Computed values

[PBE+D3(BJ)] SiPBr (Ima2, #46), Te_Br center, 1 in every 10 substituted: ΔE_sub = 1.19 eV
[HSE06@PBE] In4Ga2TeSe5 (Cm, #8), two-dimensional crystal, 2-layer slab: calculated energy band gap = 1.56 eV
[WC] CrSiS3, two-dimensional crystal (remark: not the ground state): net spin moment = 0.60 Bohr magnetons per atom
[PET-OMat-S (machine-learned potential)] VCoNiSi6 (I4mm, #107): volume = 13.7 A^3/atom
[PET-OMAD-S (machine-learned potential)] (111)-oriented Ag surface, t_film = 7.2 Å: surface energy σ = 1.01 J/m2 [measured: Ag (Fm-3m): mean surface energy = 1.13 J/m²]
[PET-OMat-S (machine-learned potential)] SnSi2Ge3 (Imm2), (010) surface, 6.1 Å film, hydrogen-capped: E_surf with the bulk solid and H2 molecules as reference states = 0.157 J/m2
[PET-OMat-S (machine-learned potential)] ordered Sn0.125Ge0.875 (P3m1, #156), Bi_Sn center, 1 in every 4 substituted: ΔE_sub = 0.63 eV
[LDA] TaMoS2Te2 (P-6m2, #187), As_S center, 1 in every 8 substituted: N(E) within ~0.4 eV of E_F = 0.506 states/eV per atom
[GGA-PBEsol] Y2C, (11-20)-oriented slab, ≈7-Å-thick layer: a-axis length = 6.166 angstrom, lattice constant b = 6.421 angstrom, ⟨d_NN⟩ = 2.279 angstrom, height difference Δz between the highest and lowest atoms = 5.298 angstrom
[GGA-PBEsol] (10-10)-oriented PdNi surface (P-3m1, #164), t_film = 9.2 Å: surface energy σ = 1.62 J/m2
[MEAM (force field)] Mn2Fe3 (Fmmm): wavenumber of the lowest-lying optical phonon at the Brillouin zone centre (negative if imaginary) = 67.75 cm⁻¹
[GGA-PBE] (010)-oriented Ni3In2Sb2 surface (Cm, #8), t_film = 6.1 Å: ⟨d_NN⟩ = 2.567 angstrom, slab thickness between the outermost nuclei = 4.794 angstrom, closest atom–atom distance = 2.500 angstrom
[r2SCAN+D3(BJ)-ATM] trigonal Se, H_i^{0} center, supercell size: 27 atoms, reference: pure elements (remark: doubtful: it relaxed to a cell whose proportions differ from the given one's by over 8%): formation energy E_f = 0.87 eV
[GGA-PBEsol] (11-20)-oriented ordered NiP0.5As0.5 surface (P-6m2, #187), t_film = 8.7 Å: ⟨d_NN⟩ = 2.255 angstrom, slab thickness between the outermost nuclei = 7.265 angstrom, closest atom–atom distance = 2.160 angstrom
[GGA-PBE] AgCu2Sn (P21/m), neutral Ag vacancy, 32-atom cell: N(E) within ~0.4 eV of E_F = 0.263 states/eV per atom
[r²SCAN] HfPtSe4 (P-3m1, #164), Hf_Pt^{0} center, supercell size: 24 atoms, reference: pure elements (remark: doubtful: it includes the strain energy of another functional's geometry): formation energy E_f = -2.27 eV